| formula | symmetry | case | method | remark | result |
|---|---|---|---|---|---|
| Co₂PdTe₄ (cobalt palladium telluride) | #227 | - | DFT-r2SCAN | - | plasma frequency ω_p 2.7 eV; RMS Fermi speed 0.40 ×10⁶ m/s; logarithmic average phonon frequency ω_log 13 meV; λ-weighted rms phonon frequency √⟨ω²⟩ 18 meV; electron-phonon coupling constant λ times mean square phonon energy 110 meV²; phonon energy ħω where cumulative λ(ω) reaches λ/2 14 meV |
| RaAl4S7 | Pmn21 | at 300 K | DFT-r2SCAN | - | cubic anharmonic force as a percentage of the harmonic force at classical thermal displacements 17; four-phonon percentage of the total scattering rate of heat-carrying phonons 13; percentage contribution of tunneling to thermal conductivity 15 |
| Y₃Mg₃PdCu₂ intermetallic | #189 | - | DFT-r2SCAN | - | plasma frequency ω_p 3.7 eV; RMS Fermi speed 0.35 ×10⁶ m/s; logarithmic average phonon frequency ω_log 11 meV; λ-weighted rms phonon frequency √⟨ω²⟩ 14 meV; electron-phonon coupling constant λ times mean square phonon energy 110 meV²; phonon energy ħω where cumulative λ(ω) reaches λ/2 12 meV |
| ordered CdSe₀.₂₅S₀.₇₅ | #160 | - | r²SCAN+rVV10 | - | root-mean-square displacement of Cd along one axis at 298 K 0.144 angstrom; root-mean-square displacement of Se along one axis at 298 K 0.136 angstrom; root-mean-square displacement of S along one axis at 298 K 0.126 angstrom |
| InCdPSe | #160 | mobile electrons | HSE06 + spin-orbit coupling | - | thermoelectric power at 900 K and a carrier density of 1e+18 cm⁻³ -343 μV K⁻¹; thermoelectric power at 900 K and a carrier density of 1e+19 cm⁻³ -164 μV K⁻¹ |
| LaAuSn intermetallic | #216 | - | DFT-r2SCAN | - | mean vibrational frequency 99 cm⁻¹; Debye temperature from the mean phonon frequency 190 K; maximum phonon gap width Δω_max 13 cm⁻¹; vibrational energy at 0 K 18.4 meV/atom; gravimetric heat capacity at constant volume (298 K) 0.161 kJ/(kg K) |
| Ta₄Rh₅Sb₅ (tantalum rhodium antimonide) | #82 | T = 600 K | DFT-r2SCAN | - | median mean free path of heat-carrying phonons 60 nm; v_median of heat-carrying phonons 2.4 km s⁻¹; thermal-conductivity-weighted median phonon lifetime 21 ps |
| Ag2In2GeS6 | Cc | - | DFT-r2SCAN | signs depend on the cell's orientation | electronic contribution to the electro-optic coefficient r11 -0.65 pm/V; electronic contribution to the electro-optic coefficient r42 -0.81 pm/V; electronic contribution to the electro-optic coefficient r53 0.63 pm/V; electronic contribution to the electro-optic coefficient r31 0.62 pm/V; electronic contribution to the electro-optic coefficient r23 -0.86 pm/V; electronic contribution to the electro-optic coefficient r13 -0.38 pm/V |